Simulation summary

Formula	System	Functional	Remark	Thermodynamic threshold (T = 0 K) [eV]
the gas-phase dissociative ionization e⁻ + Ta(NtBu)F2 → TaF2 + NtBu⁺ (rearranged) + 2 e⁻	-	ωB97M-V//ωB97X-D3(BJ)	not checked against measurements; a ground state's spin is unsure	11.94
the gas-phase dissociative ionization e⁻ + FeF2(CO)4 → FeF2(CO)3 + CO⁺ + 2 e⁻	-	PBE0-D3(BJ)//ωB97X-D3(BJ)	not checked against measurements; a ground state's spin is unsure	14.08
polar dissociation of an isolated RuBr$_2$ molecule to RuBr⁺ and Br⁻ by electron impact	-	r2SCAN-D4//ωB97X-D3(BJ)	not checked against measurements	8.24
loss of neutral OH on electron ionization of gas-phase Pt(OH) to leave Pt⁺ and 2 free electrons	-	PBE0-D3(BJ)//ωB97X-D3(BJ)	not checked against measurements	11.95
reaction CFBr$_2$(g) + e⁻ → CFBr(g) + Br⁻(g)	-	PBE0-D3(BJ)//ωB97X-D3(BJ)	not checked against measurements	-1.08
the gas-phase dissociative ionization e⁻ + MoO2Cl2(AsH3) → MoO2Cl(AsH3)⁺ + Cl + 2 e⁻	-	r2SCAN-D4//ωB97X-D3(BJ)	not checked against measurements	11.02
the gas-phase dissociative electron attachment e⁻ + IrS3 → IrS2⁻ + S	-	PBE0-D3(BJ)//ωB97X-D3(BJ)	not checked against measurements	0.93
gas-phase dissociative electron attachment e⁻ + WCl5(OiPr) → WCl5⁻ + OiPr	-	ωB97M-V//ωB97X-D3(BJ)	not checked against measurements; far from the other functionals	-0.84
gas-phase dissociative ionization e⁻ + Ru(chd)(CO)2 → Ru(CO)2⁺ + chd + 2 e⁻	chd: 1,3-cyclohexadiene	r2SCAN-D4//ωB97X-D3(BJ)	not checked against measurements	10.42
gas-phase dissociative electron attachment e⁻ + Htfac → CH3C(O)CHCCF3⁻ + OH	parent molecule: trifluoroacetylacetone (enol)	r2SCAN-D4//ωB97X-D3(BJ)	not checked against measurements	2.58
polar dissociation of an isolated SiFBr$_2$I molecule to SiBr$_2$I⁺ and F⁻ by electron impact	-	r2SCAN-D4//ωB97X-D3(BJ)	not checked against measurements	10.41
electron ionization of gaseous Mo(CO)4(OH2) with neutral loss of Mo(CO)3(OH2) to leave CO⁺ and 2 free electrons	-	B2GP-PLYP-D3(BJ)//ωB97X-D3(BJ)	not checked against measurements	15.63